Calculated properties

strontium-doped HfO₂ in the polar Pca2_1 phase, Sr on 6.25% of cation sites with compensating V_O on 3.12% of O sites, (111) film, -2% biaxial strain, Hf₃₀Sr₂O₆₂ SQS cell, homogeneous polarization switching with polar and spacer layers interchanged by r2SCAN+rVV10 (remark: not checked against measurements) → ΔEsw (switching barrier) 77.8 meV per formula unit, energy offset of the reversed-polarization state from the starting state, without dopant migration 66.8 meV per formula unit, Psp (half the switching charge along c) 48.3 μC/cm², spontaneous polarization Ps perpendicular to the film plane 28.8 μC/cm²
transition state for O diffusion into Al-terminated Al₃Ta(110), oxygen coverage 1.4 nm⁻², connecting the most favorable sites at most 2.15 Å and 2.15–5 Å beneath the surface by rev-vdW-DF2 → maximum host-atom displacement Δr_max 0.67 angstrom, E_strain(host) 1.12 eV
V_O near the a-Al₂O₃/β-Ga₂O₃(-201) interface, 3.4 Å into the amorphous Al2O3 from interface 1, at a site bonded to 3 Al, Fermi level at the VBM of β-Ga2O3, against O2 molecules by r2SCAN (remark: one site in one model; a lower structure may be missing; not checked against measurements) → ΔEf, charge state +2 -0.30 eV
α-cristobalite SiO₂(101) with 4.9 Q³ silanols/nm², O atom (in C5H14OSbSiTe; bonded to C and Sb; accepting an H bond from O) of the adsorbed product of the step O-Sb(OEt)2* + Te(SiMe3)2 → O-Sb(OEt)(Te(SiMe3))* + SiMe3(OEt) (earlier: Sb(OEt)3 binds at O-H and loses OEt as EtOH), adsorbate coverage of 0.61 per nm² by r2SCAN ΔSCF on r2SCAN+rVV10 geometries (remark: not checked against measurements; the product may have lower forms) → initial-state part of the O 1s shift (relative to O bonded to C and Sb in gaseous Sb(OEt)3) 1.04 eV
β-Si₃N₄(0001) surface with 6.0 NH₂ and 6.0 NH groups per nm², Cl atom (in a molecule with no bond to the surface; bonded to Hf; one of 2 alike) of intact adsorbed HfCp2Cl2, adsorbate coverage of 0.67 per nm² by r2SCAN+rVV10 → Cl–Hf bond length 2.39 angstrom, perpendicular height above the outermost heavy atom of the adsorbate-free substrate 6.2 angstrom
the aqueous oxidation of the Ge-H bond of GeH(SiH3)2-H (a cluster model of SiGe) by ClO⁻, 3 further explicit waters, etchant at 1 mol/L, one-step oxidation by ωB97M-V/SMD//B3LYP-D4 (remark: this method missed its lab check) → G_rel of the reactant complex (RC) at 25 °C, with the infinitely separated reactants set to zero 31.1 kJ mol⁻¹, Gibbs energy of the transition state relative to the separated reactants (Ge-O forms, H-O forms, Ge-H breaks and O-Cl breaks, 25 °C) 129.5 kJ/mol, G(product complex) − G(separated reactants) at 25 °C -307.2 kJ mol⁻¹
hydroxyl-covered β-Ga₂O₃(010) slab with 5.8 terminal and 5.8 bridging OH per nm² of surface, C atom (in C2H5O; bonded to 2 H, O and C) of the adsorbed product of the step OH* + EtOH → OEt* + H2O, adsorbate coverage of 0.73 per nm² by r2SCAN ΔSCF on r2SCAN+rVV10 geometries (remark: its lab check passed, but had no case like this; the product may have lower forms) → BE(C 1s) relative to E_vac of the surface prior to adsorption (single-line experimental calibration) 290.92 eV
gas-phase ligand-exchange reaction NbCl₅ + In(CH₃)₃ → Nb(CH₃)Cl₄ + In(CH₃)₂Cl by PBE0-D3(BJ)//ωB97X-D3(BJ) (remark: not checked against measurements) → enthalpy of reaction at 298 K -43.1 kJ mol⁻¹
single Co adatom on Mo(110) with 0.25 ML Ag substituted into the top layer by PBEsol (remark: not checked against measurements; functionals disagree on its spin; the added element's arrangement is assumed) → surface migration energy by the hopping mechanism, easiest direction 1.267 eV, exchange diffusion barrier with a surface atom 1.441 eV
hafnium zirconium oxide (HfZrO₄) in Pc, No. 7, silicon–nitrogen complex (Si_Hf–N_O), polar orthorhombic phase, alternating Hf and Zr (001) planes, +3 charge state, 3-fold coordinated O site, C1 symmetry by HSE06 at r2SCAN's lattice → ⟨d(N–O)⟩ over 2 O neighbors of the defect N 1.436 angstrom, ⟨d(Si–O)⟩ over 2 O neighbors of the defect Si 1.697 angstrom
H atom transfer from adsorbed CH₂OH to the Al-terminated Ni₂Al₃(10-11) surface, leaving CHOH* by rev-vdW-DF2 (remark: this method missed its lab check) → forward barrier Ea,fwd, referenced to the adsorbed reactant 1.63 eV
otherwise hydrogen-terminated Si(110) surface, band of the antisymmetric stretch of H bonded to B and Ge (one mode per cell) at the reacting site after the step B2H6(g) → BH3* + BH3(g) (at two bonded surface atoms (bare Ge and bare Ge)), 1.3 nm² supercell by PBEsol (remark: not checked against measurements; the product may have lower forms) → IR intensity per cell with the field normal to the surface 11 km/mol
a single Bi adatom at a close-packed step of fcc Co(100) by RPBE (remark: the same calculation in r2SCAN+rVV10 missed its lab check on barriers; the program warned about an electronic state) → migration barrier along the step bottom, by hopping 0.239 eV
ZrO₂(-111) (monoclinic, hydroxylated, bridging OH at 4.5 nm⁻²), surface O atom (bonded to H and Zr, and to Zr of the adsorbate; 0.2 Å above the adsorbate-free surface's top heavy atom) beside intact adsorbed Zr(NMe2)4, adsorbate coverage of 0.75 per nm² by r2SCAN+rVV10 (remark: a bond of the surface opens) → O–H bond length 0.96 angstrom, O–Zr bond length 2.17 angstrom, surface–adsorbate O–Zr bond length 2.19 angstrom
wurtzite GaN in P6₃mc, No. 186, zinc–germanium complex (Zn_Ga–Ge_Ga), most stable configuration of each charge state by r2SCAN (remark: not checked against measurements) → lowest eigenvalue of the elastic dipole tensor in charge state 0 (positive for lattice expansion) 0.2 eV, middle principal value of the elastic dipole tensor Pij at q = 0 (positive = expands the crystal) 0.4 eV, largest eigenvalue of the defect force-dipole tensor at charge 0 (positive when the defect expands the lattice) 0.8 eV
o-HfO₂ in Pca2₁, No. 29, tantalum–strontium complex (Ta_Hf–Sr_Hf), charge -2, spin 1/2, about C1 symmetry, nucleus: Hf with 7 O at 2.04 to 2.26 Å, 3.46 Å from the atom with the most spin by DD-PBE0 on HSE06 geometries (remark: hardly checked against measurements for such a metal; the electron may be partly the host's own; the isotropic part lacks core polarization) → isotropic hyperfine coupling constant of ¹⁷⁷Hf 10.4 MHz, ¹⁷⁷Hf anisotropic hyperfine parameter b (A∥ = a + 2b) 0.36 MHz
the gas-phase protolysis Ta(CH3)3Cl2 + HCOOH → Ta(HCOO)(CH3)2Cl2 + CH4 by CCSD(T)//ωB97X-D3(BJ) (remark: the same calculation in ωB97M-V missed its lab check on transition metals' reaction enthalpies) → enthalpy of reaction at 298 K -150.1 kJ mol⁻¹
amorphous oxide of In and Ga in the atomic ratio 1:2, O atom (bonded to 1 In and 2 Ga; 2.58 Å from the defect) at interstitial H (charge -1; as H on metal; nearest metals In at 1.8 Å, In at 2.0 Å, Ga at 2.7 Å, Ga at 2.9 Å and Ga at 3.0 Å) by r2SCAN (remark: such values missed their lab check; a learned potential made the glass; usually not the lowest form at this charge) → ¹⁷O quadrupolar coupling constant C_Q -4.95 MHz, EFG asymmetry parameter η 0.87
cubic Pd in Fm-3m, No. 225, iodine diffusing interstitially by PBEsol + harmonic transition-state theory on rescaled r2SCAN geometries and vibrations (remark: not checked against measurements; run without spin, though r2SCAN would give the crystal moments; the small cell strains the interstitial, raising its energy; the small cell strains the saddle, raising its energy; one saddle of the network is mostly a move of host atoms, with an assumed prefactor; most of the impurity would be trapped at vacancies, so a measured diffusivity would be lower) → log10 diffusivity (m²/s, T = 100 °C) -14.0, log10 diffusivity (m²/s, T = 400 °C) -10.5, log10 diffusivity (m²/s, T = 800 °C) -8.9, Arrhenius activation energy Ea of diffusion at 400 °C 0.58 eV, common logarithm of the diffusion frequency factor D₀ in m²/s at 400 °C -6.2
cubic cobalt silicide (CoSi) in P2₁3, No. 198, nitrogen diffusing interstitially by RPBE on rescaled r2SCAN geometries (remark: not checked against measurements) → migration energy for three-dimensional diffusion excluding zero-point energy 0.91 eV, activation energy for three-dimensional migration including r2SCAN zero-point energy 0.85 eV
zinc–oxygen bond breaking in Zn(OH)(H₂O)₂–OSn(OH)₃ on reaction with HCl in water (cluster model of an oxide of indium, gallium, zinc or tin, for example IGZO or ITO), route starting with metal binding of the new group, in 1 M pre-associated etchant with 3 extra explicit solvent waters by ωB97M-V/SMD//B3LYP-D4 (remark: this method missed its lab check; the metal has fewer neighbors than in many solids, so may react far more easily than its film; the metal may hold too few waters; ωB97M-V's barriers on metals are below measured ones; forms with a further bridge, which can be much lower, were left out) → ΔG‡(25 °C, largest rise from reactants or any earlier minimum) 30.1 kJ mol⁻¹, log10 of the per-bond transition state theory rate in s⁻¹ at 25 °C with 1 M preformed etchant complex 7.5
hydroxylated α-Al2O3(0001), with 15.3 bridging OH per nm², then modified (OH replaced by Cl: 15.3 per nm²), recoil ejection of Al2Cl5 from the surface, outward momentum normal to the surface imparted to the entire Al₂Cl₅ moiety, attached via 2 Al–Cl bonds with its Al lying 1.71 Å beneath the topmost atom, 1.37 nm² simulation cell, 0 K by r2SCAN+rVV10 on r2SCAN geometries (remark: not checked against measurements) → neutral Al₂Cl₅ removal energy at frozen geometry 5.31 eV
Ge vacancy near the SiO₂/Si₀.₅Ge₀.₅(001) interface (Si₀.₅Ge₀.₅ strained to Si), d_int = 3.7 Å in Si₀.₅Ge₀.₅ (interface #1), 1NN shell: 1 Ge, 3 Si by HISS (remark: one site in one model; the same calculation in HSE06 missed its lab check) → (0/-1) charge transition level above the VBM of Si₀.₅Ge₀.₅ 0.78 eV
W(110)/amorphous Al₂O₃/W(110) with an excess of 6.2 O atoms nm⁻², Al atom (bonded to 4 O at 1.75 to 1.91 Å and 1 F at 1.81 Å; bonded to the added F; 3.0 Å into the amorphous Al2O3 from the electrode's outer plane) at F on O's site (1.8 Å into the amorphous Al2O3 from the electrode's outer plane) in a stack by r2SCAN (remark: one small model of the interface; the stack has a lower, rebuilt form; includes a wider rearrangement of the stack; atoms move off their sites) → Bader charge on Al in the ground state 2.59 e, occupancy gain of the atom carrying the core hole (states within about ±1 eV of EF) 0.02
SiO₂/4H-SiC (polar faces), C atom (bonded to 4 Si at 1.79 to 1.86 Å; 2.8 Å from the defect's centre; 1.6 Å into the 4H-SiC from the interface at the Si face (0001) of 4H-SiC) at interstitial H (charge 0; spin moment 1 μB; 1.2 Å into the amorphous SiO2 from the interface at the Si face (0001) of 4H-SiC) in a stack by r2SCAN ΔSCF on HSE06 geometries (remark: atoms' shifts narrowly missed their lab check; one small model of the interface; the mean of any spin-split line) → C 1s chemical shift relative to the same atom in the absence of the defect 0.62 eV
diamond-cubic Ge in Fd-3m, No. 227, substitutional chromium atom (Cr_Ge), charge q = 0, 2S = 2, n_def = 1×10²⁰ cm⁻³ by HSE06 (partly with r2SCAN force constants) + T-matrix and Boltzmann transport (remark: the same calculation in r2SCAN missed its lab check; leaves out scattering by the defect's spin or reorientation; from a small supercell, whose images affect the defect strongly) → phonon thermal conductivity at room temperature with mean free paths limited to 20 nm by boundary scattering 6.84 W m-1 K-1, phonon thermal conductivity at room temperature with mean free paths limited to 100 nm by boundary scattering 12.9 W m-1 K-1, phonon thermal conductivity at room temperature with mean free paths limited to 1000 nm by boundary scattering 21.2 W m-1 K-1
amorphous oxide of Ga and Zn in the atomic ratio 1:5, O atom (bonded to 4 Zn; 3.98 Å from the defect) at interstitial H (charge -1; as a hydroxyl; nearest metals Zn at 2.4 Å, Zn at 2.5 Å, Zn at 2.5 Å, Zn at 2.8 Å and Zn at 3.1 Å) by LAK on r2SCAN geometries (remark: such values missed their lab check; a learned potential made the glass; it may ionize in a larger cell; metals trap two of the electrons, and in HSE06 such forms are almost never as stable as charge +1) → ¹⁷O quadrupolar coupling constant C_Q 1.50 MHz
the gas-phase oxidative addition RhCl(CO)2 + PH3 → RhH(PH2)Cl(CO)2 by ωB97M-V//ωB97X-D3(BJ) (remark: this method missed its lab check on transition metals' reaction enthalpies; a species has a lower, rearranged form; the bond is only partly broken in the product) → enthalpy of reaction at 298 K -49.9 kJ mol⁻¹, reaction Gibbs energy ΔrG at 100 °C and 1 bar 6.1 kJ mol⁻¹, reaction Gibbs energy ΔrG at 200 °C and 1 bar 21.4 kJ mol⁻¹, reaction Gibbs energy ΔrG at 300 °C and 1 bar 36.4 kJ mol⁻¹, reaction Gibbs energy ΔrG at 400 °C and 1 bar 51.3 kJ mol⁻¹
decomposition of CH₃O* into CH₃* and O* over Si/Ti-terminated TiSi₂(131) in the C54 phase (lattice constants ordered a < b < c) by optB88-vdW//rev-vdW-DF2 (remark: the same calculation in rev-vdW-DF2 missed its lab check) → forward barrier Ea,fwd, referenced to the adsorbed reactant 1.45 eV
3C-SiC in F-43m, interstitial Mn, charge +1, no free-carrier scattering, 1e20 defects/cm³ by PBEsol (partly with r2SCAN force constants) + T-matrix and Boltzmann transport (remark: the same calculation in r2SCAN missed its lab check on dopants that give free carriers; the defect's scattering is probably a little low; may not be converged in the phonon mesh) → lattice thermal conductivity suppression (1 − κL/κL,0) at room temperature 50 %, increase in thermal resistivity at room temperature 2.1 m K/kW
zircon-type HfSiO₄, yttrium-on-hafnium substitution (Y_Hf), charge 0, spin 1/2, about C1 symmetry, nucleus: Hf with 8 O at 2.04 to 2.29 Å, 2.11 Å from the atom with the most spin by HSE06 (remark: the defect's images may have set the spin's place) → Voronoi spin population of the atom -0.013 electrons, spin-up minus spin-down s occupation in the atom's PAW sphere -0.001 electrons, p-orbital spin population in the atom's PAW sphere -0.001 electrons, atomic d spin population ρd (PAW sphere) -0.013 electrons
amorphous oxide of In and Zn in the atomic ratio 1:5, Zn atom (bonded to 4 O at 1.94 to 2.07 Å), quenched sample no. 5, free of defects by r2SCAN (remark: such values missed their lab check; a learned potential made the glass) → ⁶⁷Zn NQCC (C_Q) 14.7 MHz, EFG asymmetry parameter η 0.69